Computed values

Q: What does r2SCAN+rVV10 give for the reaction O-H* + ZrCl4 → O-ZrCl3* + HCl at a full inhibitor layer of (dimethylamino)trimethylsilane (bound by SiMe3(NMe2) + H* → SiC3H9* + C2H7N; 2.5 per nm²), less one molecule per cell, on a-HfO2 slab with 6.7 surface OH per nm² (cell footprint 1.19 nm²) (remark: one patch of a glass that a learned potential made)?
A: The H–Cl distance of the forming or breaking bond in the activated complex is 1.70 Å, the Zr–O distance of the forming or breaking bond in the activated complex is 2.06 Å, the transition-state O···H separation, minimum of 3 reacting pairs is 1.00 Å, the reacting O-H distance at the transition state, longest of 3 is 4.10 Å and the Zr–Cl distance of the forming or breaking bond in the activated complex is 3.43 Å.

Q: What does ωB97M-V//r2SCAN+rVV10 give for the reaction O-H* + Ta(NtBu)(NMe2)3 → O-Ta(NtBu)(NMe2)2* + HNMe2 (Ta(NtBu)(NMe2)3 = (tert-butylimido)tris(dimethylamido)tantalum) at a full inhibitor layer of (dimethylamino)trimethylsilane (bound by SiMe3(NMe2) + H* → SiC3H9* + C2H7N; 2.8 per nm²) on a-SiO2 slab with 4.1 surface OH per nm² (cell footprint 1.45 nm²) (remark: not checked against measurements; from a constrained structure, not a true saddle; one patch of a glass that a learned potential made; the slab has a lower form)?
A: The energy of the transition state with respect to the separated reactants is 1.01 eV, the reaction barrier from the adsorbed state is 1.80 eV and the transition-state destabilization by the inhibitor (positive if raised), inhibited minus uninhibited surface at their respective best sites is 2.26 eV.

Q: What does transition-state theory on rev-vdW-DF2//r2SCAN+rVV10 give for the reaction [C4H9O3P]H* + MoCl5 → [C4H9O3P]MoCl4* + HCl at a full inhibitor layer of butylphosphonic acid (bound by BuPO3H2 → PC4H10O3* + H*; 2.8 per nm²) on wz-CoO(0001) with 5.7 bridging OH nm⁻², as a model of the native oxide on cobalt (1.40 nm² slab cell, gas phase at 10 Pa) (remark: not checked against measurements; a chelated product may be lower; an unconfirmed saddle; its electronic state is in doubt; this method nearly closes the oxide's gap; with estimated vibrations)?
A: The lg(k_rev/s⁻¹), T = 400 °C is 12.8.

Q: What does rev-vdW-DF2//r2SCAN+rVV10 give for trimethylindium adsorbed on a full inhibitor layer of aniline (bound by aniline → C6H6N* + ½ H2; 4.5 per nm²), less one molecule per cell, on clean TiN(100) (cell footprint 1.78 nm²) (remark: not checked against measurements)?
A: The molecular adsorption energy, E(surface + molecule) − E(surface) − E(molecule) is -0.81 eV.

Q: What does rev-vdW-DF2//r2SCAN+rVV10 give for H2 adsorbed on hydroxylated monoclinic ZrO2(-111), with 4.5 bridging OH per nm², carrying the product of O-H* + Ru(PhEt)(Et-chd) → O-Ru(PhEt)(Et-chd·H)* (cell footprint 1.33 nm²) (remark: not checked against measurements)?
A: The molecular adsorption energy, E(surface + molecule) − E(surface) − E(molecule) is -0.19 eV.

Q: What does transition-state theory on optB88-vdW//r2SCAN+rVV10 give for the reaction Mo(CO)6 → Mo(CO)5* + CO* at a full inhibitor layer of butanethiol (bound by BuSH → C4H9S* + ½ H2; 5.9 per nm²), less one molecule per cell, on Mo (110), bare (1.54 nm² slab cell, gas phase at 10 Pa) (remark: not checked against measurements; from a constrained structure, not a true saddle; the inhibitors move aside, over an unknown barrier; the top may be a constrained point on the way into the layer; the top of the way in, as none of the reaction's own was located; with estimated vibrations)?
A: The base-10 logarithm of the per-site net rate in s⁻¹ at 150 °C, assuming no competing reactions is -13.9, the base-10 logarithm of the per-site net rate in s⁻¹ at 250 °C, assuming no competing reactions is -11.3 and the base-10 logarithm of the per-site net rate in s⁻¹ at 350 °C, assuming no competing reactions is -9.5.

Q: What does transition-state theory on rev-vdW-DF2//r2SCAN+rVV10 give for the reaction HfCl4 → HfCl3* + Cl* at a full inhibitor layer of butanethiol (bound by BuSH → C4H9S* + ½ H2; 5.7 per nm²), less one molecule per cell, on (2×2) oxygen-covered Ru(0001) surface (¼ ML in threefold hcp sites) (1.76 nm² slab cell, gas phase at 10 Pa) (remark: not checked against measurements; from a constrained structure, not a true saddle; the inhibitors move aside, over an unknown barrier; the reference layer relaxed to a lower form; the top may be a constrained point on the way into the layer; with estimated vibrations)?
A: The Arrhenius activation energy referenced to the adsorbed state at 250 °C is 0.92 eV, the log10 of the rate constant from the adsorbed state in s⁻¹ at 250 °C is 3.2, the lg(k_rev/s⁻¹), T = 250 °C is 4.1 and the log10 of the one-way (forward) rate per site in s⁻¹ at 250 °C, with no reverse reaction is -7.0.

Q: What does transition-state theory on ωB97M-V//r2SCAN+rVV10 give for the reaction Ru(acac)2(CO)2 → RuC12H14O6* (in which the surface's Si-Si bond parts; Ru(acac)2(CO)2 = bis(acetylacetonato)dicarbonylruthenium) on 2×1-reconstructed Si(100) with both atoms of each dimer terminated by one H apiece (2.36 nm² slab cell, gas phase at 10 Pa) (remark: r2SCAN+rVV10 missed its lab check on sticking probabilities; with estimated vibrations)?
A: The log10 of the rate constant from the adsorbed state in s⁻¹ at 250 °C is -12.7.

Task: estimate the transition-state theory on rev-vdW-DF2//r2SCAN+rVV10 result for the reaction C11H19O2* + H2 → Hthd + H* at a full inhibitor layer of 2,2,6,6-tetramethyl-3,5-heptanedione (enol) (bound by Hthd + OH* → C11H19O2* + H2O; 1.8 per nm²) on a-Al2O3 slab with 7.2 surface OH per nm² (1.11 nm² slab cell, gas phase at 10 Pa) (remark: r2SCAN+rVV10 missed its lab check on layers' densities and losses; a higher saddle may lie on the way; crowded by its periodic images; one patch of a glass that a learned potential made; the slab has a lower form).
Answer: base-10 logarithm of the per-site net rate in s⁻¹ at 150 °C, assuming no competing reactions -20.4, base-10 logarithm of the per-site net rate in s⁻¹ at 250 °C, assuming no competing reactions -16.0, base-10 logarithm of the per-site net rate in s⁻¹ at 350 °C, assuming no competing reactions -13.0 and base-10 logarithm of the per-site net rate in s⁻¹ at 450 °C, assuming no competing reactions -10.8

Q: What does HSE06-D3(BJ)//r2SCAN+rVV10 give for the reaction Hf(NEtMe)4 → Hf(NEtMe)3* + NEtMe* (with further changes of bonds; Hf(NEtMe)4 = tetrakis(ethylmethylamido)hafnium) on hydroxylated w-ZnO(0001) with 5.6 bridging OH nm⁻² (cell footprint 1.08 nm²) (remark: r2SCAN+rVV10 missed its lab check on barriers; crowded by its periodic images; the polar slab has an unscreened field)?
A: The energy of the transition state with respect to the separated reactants is -2.71 eV.

Task: estimate the optB88-vdW//r2SCAN+rVV10 result for the reaction O-H* + MoO2Cl2 → O-MoO2Cl* + HCl at a full inhibitor layer of trimethoxy(propyl)silane (bound by Si(nPr)(OMe)3 + H* → SiC5H13O2* + CH4O; 2.0 per nm²) on amorphous WO3 with 4.1 OH/nm² (model of the native oxide on W) (cell footprint 1.46 nm²) (remark: not checked against measurements; a product has no bond to the surface, and might desorb; a surface atom is drawn up, over an unknown barrier; one patch of a glass that a learned potential made).
Answer: energy change of reaction from isolated reactants to adsorbed products 0.08 eV

Q: What does rev-vdW-DF2//r2SCAN+rVV10 give for the reaction Ru(tmm)(CO)3 → Ru(tmm)(CO)2* + CO* (Ru(tmm)(CO)3 = tricarbonyl(trimethylenemethane)ruthenium) at a full inhibitor layer of isopropanol (bound by iPrOH → C3H7O* + ½ H2; 3.4 per nm²) on Cu (111), bare (cell footprint 1.48 nm²) (remark: not checked against measurements; the inhibitors move aside, over an unknown barrier)?
A: The energy change of reaction from isolated reactants to adsorbed products is 0.88 eV.

Task: estimate the r2SCAN+rVV10 result for the reaction Ru(acac)2* + H2 → RuH(acac)* + Hacac on amorphous Ta2O5 with 4.7 OH per nm², carrying the product of O-H* + Ru(acac)3 → O-Ru(acac)2* + Hacac (cell footprint 1.27 nm²) (remark: not checked against measurements; a structure isn't fully relaxed; one patch of a glass that a learned potential made; the slab has a lower form).
Answer: energy change of reaction from isolated reactants to adsorbed products 0.57 eV and ΔE, separated reactants → separated products 1.27 eV

Q: What does HSE06-D3(BJ)//r2SCAN+rVV10 give for the reaction [C6H5O]* + Ru(tmm)(CO)3 → [C6H5O]Ru(tmm)(CO)2* + CO (Ru(tmm)(CO)3 = tricarbonyl(trimethylenemethane)ruthenium) at a full inhibitor layer of phenol (bound by phenol → C6H5O* + H*; 1.7 per nm²) on a-Si3N4 with an areal density of 4.3 per nm² for NH2 and 4.3 per nm² for NH (cell footprint 1.16 nm²) (remark: not checked against measurements; a product has no bond to the surface, and might desorb; its edge-sharing tetrahedra may be unusually reactive; one patch of a glass that a learned potential made; the slab has a lower form)?
A: The energy change of reaction from isolated reactants to adsorbed products is 0.84 eV and the ΔE, separated reactants → separated products is 1.04 eV.

Task: estimate the ωB97M-V//r2SCAN+rVV10 result for the reaction O-[C3H9Si]* + Ru(EtCp)2 → O-Ru(EtCp)* + [C3H9Si]EtCp (Ru(EtCp)2 = bis(ethylcyclopentadienyl)ruthenium) at a full inhibitor layer of (dimethylamino)trimethylsilane (bound by SiMe3(NMe2) + H* → SiC3H9* + C2H7N; 2.5 per nm²), less one molecule per cell, on amorphous Si2N2O with 1.7 NH2, 3.4 OH and 3.4 NH per nm² (1.18 nm² cell) (remark: not checked against measurements; a higher saddle may lie on the way; from a constrained structure, not a true saddle; its edge-sharing tetrahedra may be unusually reactive; one patch of a glass that a learned potential made; the slab has a lower form).
Answer: energy of the transition state with respect to the separated reactants 3.48 eV and reaction barrier from the adsorbed state 4.40 eV

Task: estimate the transition-state theory on rev-vdW-DF2//r2SCAN+rVV10 result for H2O adsorbed on a full inhibitor layer of butanal (bound by butanal → C4H7O* + H*; 3.8 per nm²) on pristine C54-TiSi2(001) (1.57 nm² slab cell, gas phase at 10 Pa) (remark: r2SCAN+rVV10 missed its lab check on layers' densities and losses; the slab has a lower form).
Answer: log10 of the equilibrium fractional coverage by the intact molecule at 250 °C, ignoring reactions -6.2

Task: estimate the transition-state theory on r2SCAN+rVV10 (no better than guessing on published processes) result for the initial uptake of (cyclopentadienyl)tris(dimethylamido)hafnium with no inhibitor on bare NiSi(010), in the setting Pnma, whose b is the shortest axis versus amorphous SiO2 with 4.1 OH per nm² (p_precursor = 10 Pa) (remark: this method missed its lab check on sticking probabilities; first steps on ideal surfaces, not a film's selectivity; one patch of a glass that a learned potential made; the slab has a lower form; this approach missed its lab check on selectivity; uptake on NiSi(010) may be too high).
Answer: log₁₀ of the uptake-rate ratio of NiSi(010) to SiO2 at 150 °C 0.0 and log₁₀ of the uptake-rate ratio of NiSi(010) to SiO2 at 250 °C -0.4

Q: What does ωB97M-V//r2SCAN+rVV10 give for Mo(CO)6 adsorbed on 2×1-reconstructed Ge(100) with both atoms of each dimer terminated by one H apiece (cell footprint 1.28 nm²) (remark: not checked against measurements)?
A: The molecular adsorption energy, E(surface + molecule) − E(surface) − E(molecule) is -0.53 eV.

Q: What does optB88-vdW//r2SCAN+rVV10 give for tetrakis(dimethylamido)hafnium adsorbed on a full inhibitor layer of (3-aminopropyl)triethoxysilane (bound by APTES → SiC7H18NO2* + C2H5O*; 1.3 per nm²), less one molecule per cell, on W (110), bare (cell footprint 1.48 nm²) (remark: not checked against measurements; the inhibitors move aside, over an unknown barrier)?
A: The molecular adsorption energy, E(surface + molecule) − E(surface) − E(molecule) is -2.18 eV.

Task: estimate the optB88-vdW//r2SCAN+rVV10 result for the reaction HfCl4 → HfCl3* + Cl* at a full inhibitor layer of butylphosphonic acid (bound by BuPO3H2 → PC4H10O3* + ½ H2; 5.4 per nm²), less one molecule per cell, on Co (0001), bare (cell footprint 1.47 nm²) (remark: not checked against measurements; from a constrained structure, not a true saddle; the inhibitors move aside, over an unknown barrier; the top may be a constrained point on the way into the layer).
Answer: energy of the transition state with respect to the separated reactants -0.36 eV and transition-state destabilization by the inhibitor (positive if raised), inhibited minus uninhibited surface at their respective best sites 1.40 eV